Si randomly substituted for Ti in orthorhombic SiTi [Pnma] (6.2 per 100 lattice sites, or 12% of the Ti sites) was studied in GGA-PBEsol (remark: many defects may have changed form on relaxing), where its root-mean-square displacement of the atoms from their lattice sites equals 0.29 Å and its largest principal strain against the perfect crystal at equal volume (in any cell, uncertain by up to 2 points) equals 1.1 %.
Al randomly substituted for Mo in cubic AlMo3 [Pm-3n] (6.2 per 100 lattice sites, or 8% of the Mo sites) was studied in GGA-PBEsol, where its root-mean-square displacement of the atoms from their lattice sites equals 0.03 Å and its largest principal strain against the perfect crystal at equal volume (in any cell, uncertain by up to 2 points) equals 0.2 %.
Within GGA-PBEsol, antisite mixing between the sublattices of cubic AlNi [Pm-3m] (long-range order parameter 0.51, where 1 is ordered and 0 random) (remark: a cell changed shape, which a film might not allow) is found to have a root-mean-square displacement of the atoms from their lattice sites of 0.37 Å and a largest principal strain against the perfect crystal at equal volume (in any cell, uncertain by up to 2 points) of 7.9 %.
Within GGA-PBEsol, randomly distributed N interstitials in tetragonal Si2W [I4/mmm] (12.2 per 100 lattice sites) (remark: a cell changed shape, which a film might not allow) is found to have a root-mean-square displacement of the atoms from their lattice sites of 0.23 Å, a largest principal strain against the perfect crystal at equal volume (in any cell, uncertain by up to 2 points) of 3.2 %, a mean number of Si neighbors of an interstitial of 2.4 and a mean number of W neighbors of an interstitial of 1.8.
C randomly substituted for N in trigonal NTa2 [P-3m1] (6.1 per 100 lattice sites, or 18% of the N sites) was studied in GGA-PBEsol, where its root-mean-square displacement of the atoms from their lattice sites equals 0.01 Å and its largest principal strain against the perfect crystal at equal volume (in any cell, uncertain by up to 2 points) equals 0.2 %.
Antisite mixing between the sublattices of cubic AlLi [Fd-3m] (long-range order parameter 0.00, where 1 is ordered and 0 random) was studied in GGA-PBEsol (remark: a cell changed shape, which a film might not allow), where its root-mean-square displacement of the atoms from their lattice sites equals 0.42 Å and its largest principal strain against the perfect crystal at equal volume (in any cell, uncertain by up to 2 points) equals 12.9 %.
Within GGA-PBEsol, randomly located silicon vacancy defects (V_Si) in orthorhombic IrSi [Pnma] (12.0 per 100 lattice sites, or 24% of the Si sites) (remark: part may come from the host's own distortion; a cell changed shape, which a film might not allow) is found to have a root-mean-square displacement of the atoms from their lattice sites of 0.23 Å and a largest principal strain against the perfect crystal at equal volume (in any cell, uncertain by up to 2 points) of 8.8 %.
Randomly located zirconium vacancy defects (V_Zr) in tetragonal Al3Zr [I4/mmm] (D023 structure, 2.9 per 100 lattice sites, or 12% of the Zr sites) was studied in GGA-PBEsol, where its root-mean-square displacement of the atoms from their lattice sites equals 0.06 Å and its largest principal strain against the perfect crystal at equal volume (in any cell, uncertain by up to 2 points) equals 0.4 %.
Within GGA-PBEsol, randomly located nitrogen vacancy defects (V_N) in cubic HfN [Fm-3m] (12.0 per 100 lattice sites, or 24% of the N sites) is found to have a root-mean-square displacement of the atoms from their lattice sites of 0.04 Å and a largest principal strain against the perfect crystal at equal volume (in any cell, uncertain by up to 2 points) of 0.2 %.
Within GGA-PBEsol, randomly distributed N interstitials in cubic W [Im-3m] (6.0 per 100 lattice sites) is found to have a root-mean-square displacement of the atoms from their lattice sites of 0.14 Å, a largest principal strain against the perfect crystal at equal volume (in any cell, uncertain by up to 2 points) of 1.1 % and a mean number of W neighbors of an interstitial of 5.9.
Randomly located cobalt vacancy defects (V_Co) in cubic CoSi [P213] (12.0 per 100 lattice sites, or 24% of the Co sites) was studied in GGA-PBEsol, where its root-mean-square displacement of the atoms from their lattice sites equals 0.08 Å and its largest principal strain against the perfect crystal at equal volume (in any cell, uncertain by up to 2 points) equals 0.2 %.
Within GGA-PBEsol, randomly placed interstitial O atoms in Ni2Al3 [P-3m1] (6.0 per 100 lattice sites, begun on the site that a DFT search chose) (remark: the interstitials may not be on their most stable site; many interstitials left their starting site; not fully relaxed) is found to have a root-mean-square displacement of the atoms from their lattice sites of 0.12 Å, a largest principal strain against the perfect crystal at equal volume (in any cell, uncertain by up to 2 points) of 0.7 %, a mean number of Al neighbors of an interstitial of 3.4 and a mean number of Ni neighbors of an interstitial of 1.
P randomly substituted for Ru in hexagonal Ru [P63/mmc] (12.0 per 100 lattice sites) was studied in GGA-PBEsol, where its root-mean-square displacement of the atoms from their lattice sites equals 0.21 Å and its largest principal strain against the perfect crystal at equal volume (in any cell, uncertain by up to 2 points) equals 1.1 %.
Within GGA-PBEsol, randomly placed Ge atoms on Si sites in CoSi2 [Fm-3m] (2.9 per 100 lattice sites, or 4% of the Si sites) is found to have a root-mean-square displacement of the atoms from their lattice sites of 0.02 Å and a largest principal strain against the perfect crystal at equal volume (in any cell, uncertain by up to 2 points) of 0.4 %.
Randomly located titanium vacancy defects (V_Ti) in cubic CTi [Fm-3m] (2.9 per 100 lattice sites, or 6% of the Ti sites) was studied in GGA-PBEsol, where its root-mean-square displacement of the atoms from their lattice sites equals 0.03 Å and its largest principal strain against the perfect crystal at equal volume (in any cell, uncertain by up to 2 points) equals 0.1 %.
Al randomly substituted for Cu in tetragonal Al2Cu [I4/mcm] (6.2 per 100 lattice sites, or 19% of the Cu sites) was studied in GGA-PBEsol, where its root-mean-square displacement of the atoms from their lattice sites equals 0.09 Å and its largest principal strain against the perfect crystal at equal volume (in any cell, uncertain by up to 2 points) equals 0.5 %.
Within GGA-PBEsol, antisite disorder in Al3Ta [I4/mmm] (D022 structure, long-range order parameter 0.75, where 1 is ordered and 0 random) is found to have a root-mean-square displacement of the atoms from their lattice sites of 0.07 Å and a largest principal strain against the perfect crystal at equal volume (in any cell, uncertain by up to 2 points) of 2.5 %.
Within GGA-PBEsol, randomly placed Pt atoms on Si sites in PtSi [Pnma] (6.0 per 100 lattice sites, or 12% of the Si sites) (remark: the perfect host distorts too; part may come from the host's own distortion; a cell changed shape, which a film might not allow) is found to have a root-mean-square displacement of the atoms from their lattice sites of 0.22 Å and a largest principal strain against the perfect crystal at equal volume (in any cell, uncertain by up to 2 points) of 4.9 %.
Randomly placed Ru atoms on Rh sites in RhAl [Pm-3m] (11.8 per 100 lattice sites, or 24% of the Rh sites) was studied in GGA-PBEsol, where its root-mean-square displacement of the atoms from their lattice sites equals 0.03 Å and its largest principal strain against the perfect crystal at equal volume (in any cell, uncertain by up to 2 points) equals 0.2 %.
Randomly located nitrogen vacancy defects (V_N) in cubic NTa [Fm-3m] (2.9 per 100 lattice sites, or 6% of the N sites) was studied in GGA-PBEsol (remark: the perfect host distorts too; part may come from the host's own distortion), where its root-mean-square displacement of the atoms from their lattice sites equals 0.14 Å and its largest principal strain against the perfect crystal at equal volume (in any cell, uncertain by up to 2 points) equals 2.0 %.
Randomly located silicon vacancy defects (V_Si) in tetragonal MoSi2 [I4/mmm] (12.2 per 100 lattice sites, or 18% of the Si sites) was studied in GGA-PBEsol (remark: the lattice partly rebuilt itself on relaxing; a cell changed shape, which a film might not allow; not fully relaxed), where its root-mean-square displacement of the atoms from their lattice sites equals 0.27 Å and its largest principal strain against the perfect crystal at equal volume (in any cell, uncertain by up to 2 points) equals 6.3 %.
Randomly placed interstitial O atoms in NbSi2 [P6222] (12.2 per 100 lattice sites) was studied in GGA-PBEsol, where its root-mean-square displacement of the atoms from their lattice sites equals 0.24 Å, its largest principal strain against the perfect crystal at equal volume (in any cell, uncertain by up to 2 points) equals 0.6 %, its mean number of Si neighbors of an interstitial equals 2.1 and its mean number of Nb neighbors of an interstitial equals 0.7.
Si randomly substituted for Hf in tetragonal Hf2Si [I4/mcm] (6.2 per 100 lattice sites, or 9% of the Hf sites) was studied in GGA-PBEsol, where its root-mean-square displacement of the atoms from their lattice sites equals 0.12 Å and its largest principal strain against the perfect crystal at equal volume (in any cell, uncertain by up to 2 points) equals 0.5 %.
Random vacancies on the V sublattice of hexagonal Si2V [P6222] (12.2 per 100 lattice sites, or 37% of the V sites) was studied in GGA-PBEsol, where its root-mean-square displacement of the atoms from their lattice sites equals 0.18 Å and its largest principal strain against the perfect crystal at equal volume (in any cell, uncertain by up to 2 points) equals 1.2 %.
Within GGA-PBEsol, randomly located titanium vacancy defects (V_Ti) in tetragonal AlTi [P4/mmm] (11.8 per 100 lattice sites, or 24% of the Ti sites) (remark: the lattice partly rebuilt itself on relaxing; a cell changed shape, which a film might not allow; not fully relaxed) is found to have a root-mean-square displacement of the atoms from their lattice sites of 0.40 Å and a largest principal strain against the perfect crystal at equal volume (in any cell, uncertain by up to 2 points) of 23.9 %.
Within GGA-PBEsol, randomly located tungsten vacancy defects (V_W) in hexagonal CW [P-6m2] (2.9 per 100 lattice sites, or 6% of the W sites) is found to have a root-mean-square displacement of the atoms from their lattice sites of 0.05 Å and a largest principal strain against the perfect crystal at equal volume (in any cell, uncertain by up to 2 points) of 0.5 %.
Within GGA-PBEsol, Si randomly substituted for Ni in orthorhombic Ni2Si [Pnma] (6.2 per 100 lattice sites, or 9% of the Ni sites) is found to have a root-mean-square displacement of the atoms from their lattice sites of 0.22 Å and a largest principal strain against the perfect crystal at equal volume (in any cell, uncertain by up to 2 points) of 2.9 %.
Within GGA-PBEsol, randomly distributed H interstitials in hexagonal Co [P63/mmc] (6.2 per 100 lattice sites, begun with parallel moments) is found to have a root-mean-square displacement of the atoms from their lattice sites of 0.03 Å, a largest principal strain against the perfect crystal at equal volume (in any cell, uncertain by up to 2 points) of 0.2 % and a mean number of Co neighbors of an interstitial of 6.
Al randomly substituted for Pd in trigonal Al3Pd2 [P-3m1] (6.0 per 100 lattice sites, or 15% of the Pd sites) was studied in GGA-PBEsol, where its root-mean-square displacement of the atoms from their lattice sites equals 0.13 Å and its largest principal strain against the perfect crystal at equal volume (in any cell, uncertain by up to 2 points) equals 0.6 %.
Within GGA-PBEsol, Si randomly substituted for Pd in hexagonal Pd2Si [P-62m] (3.2 per 100 lattice sites, or 5% of the Pd sites) (remark: part may come from the host's own distortion; a cell changed shape, which a film might not allow) is found to have a root-mean-square displacement of the atoms from their lattice sites of 0.15 Å and a largest principal strain against the perfect crystal at equal volume (in any cell, uncertain by up to 2 points) of 4.9 %.
Within GGA-PBEsol, randomly distributed O interstitials in cubic Ir [Fm-3m] (5.8 per 100 lattice sites) is found to have a root-mean-square displacement of the atoms from their lattice sites of 0.15 Å, a largest principal strain against the perfect crystal at equal volume (in any cell, uncertain by up to 2 points) of 0.2 % and a mean number of Ir neighbors of an interstitial of 4.
Within GGA-PBEsol, randomly placed Cu atoms on Al sites in CuAl [C2/m] (6.0 per 100 lattice sites, or 12% of the Al sites) is found to have a root-mean-square displacement of the atoms from their lattice sites of 0.08 Å and a largest principal strain against the perfect crystal at equal volume (in any cell, uncertain by up to 2 points) of 1.3 %.